Computed values

According to DFT (PBEsol), ordered LiZnAs0.5P0.5 in No. 8 (under uniaxial strain of +1.2% in the [100] direction) (remark: doubtful) has a static dielectric constant ε_0 of 22.
At the DFT (PBEsol) level, ordered Ba0.2Ca0.8O in No. 12 shows a static dielectric constant ε_0 of 26.
According to DFT (r2SCAN), HfGa2ZnN4 in No. 121 has a static dielectric constant ε_0 of 11.
At the r2SCAN+D4 level, Al2B3N5 in No. 119 (P = 4 GPa) shows a static dielectric constant ε_0 of 9.
According to r2SCAN+D3(BJ), Ra2NaO6I in No. 225 has a static dielectric constant ε_0 of 11.
According to DFT (r2SCAN), SrHOI in P63mc (at 1.5 GPa) has a static dielectric constant ε_0 of 7.
According to DFT (PBEsol), In2AgNaS4 in No. 82 (remark: doubtful) has a static dielectric constant ε_0 of 9.
According to DFT (r2SCAN), SnHfSiGeO7 in P1 (-2.4% uniaxial strain along [001]) has a static dielectric constant ε_0 of 21.
According to r2SCAN+D3(BJ)-ATM, SrAlInSnO6 in R3 has a static dielectric constant ε_0 of 12.
At the DFT (r2SCAN) level, AlBa3O4F in No. 140 shows a static dielectric constant ε_0 of 21.
According to DFT (r2SCAN), RbKAs2F8 in C2 has a static dielectric constant ε_0 of 6.
At the DFT (r2SCAN) level, NaInSe2 in P-3m1 (-3% biaxial strain in the (0001) plane, other dimensions held) shows a static dielectric constant ε_0 of 13.
At the DFT (PBEsol) level, tetragonal scheelite lutetium niobate shows a static dielectric constant ε_0 of 23. When LuNbO4 (C2/c) is measured, the static permittivity is 17.4 (ceramic, microwave frequency (GHz)).
At the DFT (PBEsol) level, YCuGeS4 in No. 82 (remark: doubtful) shows a static dielectric constant ε_0 of 20.
According to N12, Li2SOH2 in Pmn21 has a static dielectric constant ε_0 of 7.
At the DFT (PBEsol) level, HgCa2SSe2 in No. 36 shows a static dielectric constant ε_0 of 12.